Calculated properties

## ordered Na0.75Li0.25F (space group Pm-3m)
r2SCAN+rVV10 results
remark: doubtful: the cell and its end members may not have kept one structure
mixing energy relative to LiF and NaF in the Fm-3m structure: 52.83 meV/atom

## ordered Na0.125Li0.875F (space group Fm-3m)
SevenNet-0+D3(BJ) (machine-learned potential) results
mixing energy relative to LiF and NaF in the Fm-3m structure: 20.42 meV/atom
Poisson's ratio (Voigt–Reuss–Hill average): 0.231
polycrystalline P-wave velocity: 6.492 km s⁻¹
shear sound speed (polycrystalline): 3.838 km s⁻¹
Debye temperature derived from elastic moduli: 617.7 K

## ordered Na0.625Li0.375F (space group I4/mmm)
PBE results
remark: doubtful: it includes the strain energy of another functional's geometry
mixing energy relative to LiF and NaF in the Fm-3m structure: 61.14 meV/atom